Simulation summary

Compound & Symmetry & System & Method & Remark & Result \\
\hline
Bi₁₄Fe₁₂O₃₉ & C2, no. 5 & - & r²SCAN+rVV10 & - & density 7.54 g/cm³; energy above competing phases 91 meV/atom; cohesive energy 4.60 eV/atom \\
AlB & P-3m1, no. 164 & - & r²SCAN & - & density 2.98 g/cm³; energy above competing phases 32 meV/atom; cohesive energy 4.91 eV/atom; states at Fermi level 0.20 per eV per atom \\
PtHg₂ & P4/mmm, no. 123 & - & r²SCAN & - & shear modulus 29 GPa; Young's modulus 79 GPa \\
Fe₂MnGe & P4/mmm, no. 123 & - & r²SCAN & - & density 8.09 g/cm³; cohesive energy 4.20 eV/atom; states at Fermi level 0.398 per eV per atom \\
BaNiInO₄ & P-1, no. 2 & - & r²SCAN+U & - & volume 14 Å³/atom \\
CaTm₄OsTe₄ & I4/m, no. 87 & - & r²SCAN+rVV10 & - & density 8.29 g/cm³; energy above competing phases 151 meV/atom; states at Fermi level 0.21 per eV per atom \\
Ca₃Ti₂VN₆ & P-1, no. 2 & - & r²SCAN & - & magnetic moment 0.0 μB/atom \\
LaSc3InN5 & P3 & - & r²SCAN & - & density 5.63 g/cm³; energy above competing phases 89 meV/atom; cohesive energy 5.78 eV/atom \\
Fe₂CuAl₂ & I4/mmm, no. 139 & - & r²SCAN & - & volume 13 Å³/atom \\
In₂SbTe₂ & Cm, no. 8 & - & r²SCAN+rVV10 & - & formation energy -0.3 eV/atom \\
Sr₂Ca₂Ru₅Os₃As₈ & P2, no. 3 & - & r²SCAN & - & magnetic moment 0.0 μB/atom \\
Zr₃Os₃Si₂B(10-12) & P-62m, no. 189 & - & r²SCAN & - & work function 3.8 eV \\
RbLiSe & P4/nmm, no. 129 & - & r²SCAN & - & density 3.56 g/cm³; energy above competing phases -39 meV/atom; cohesive energy 3.00 eV/atom \\
LuVGe & I4/mmm, no. 139 & - & GGA-PBEsol & - & formation energy -0.6 eV/atom \\
SnMoO₄(TeO₃) & P1, no. 1 & - & r²SCAN & - & density 4.23 g/cm³; cohesive energy 4.77 eV/atom \\
ZnNi₄O₈ & R-3m, no. 166 & - & G₀W₀@HSE06 & - & least direct gap within one spin by G0W0 from HSE06 1.65 eV; splitting of the conduction edge between the spins by G0W0 from HSE06 0.00 eV; band gap by G0W0 from HSE06 1.64 eV; splitting of the valence edge between the spins by G0W0 from HSE06 0.00 eV \\
Mg₂Co₆C & Fm-3m, no. 225 & - & r²SCAN & - & calculated band gap 0.0 eV \\
CaNiSi₂O₆ & C2/c, no. 15 & double counting: following, bands: pbesol, kelvin: 600 & PBEsol+DMFT at 600 K, paramagnetic & - & paramagnet's largest lasting local moment along one axis by DMFT 1.89 μB; largest instantaneous local moment along one axis by DMFT 1.92 μB \\
Al2(N3)3N & R-3m & - & HSE & - & calculated band gap 2.9 eV \\
NaFe₄In₅Mo₆O₃₂ & P1, no. 1 & - & r²SCAN+U & - & formation energy -1.9 eV/atom \\
MoTcP₂ & P-6m2, no. 187 & - & r²SCAN & - & volume 14 Å³/atom \\
BaMn₂BiAs & I4mm, no. 107 & - & r²SCAN & - & formation energy -0.7 eV/atom \\
Li2MnN2 & P42/nmc & - & r²SCAN & the magnetic order is undecided & largest atomic moment 2.56 μB; magnetisation 0.00 T; size of the spin polarisation at Fermi level 0.00 %; lead of parallel spins over the best other order -2 meV per magnetic atom \\
CaIn2TiO6 & P42/mnm & - & r²SCAN & - & density 5.34 g/cm³; energy above competing phases 253 meV/atom; cohesive energy 5.26 eV/atom \\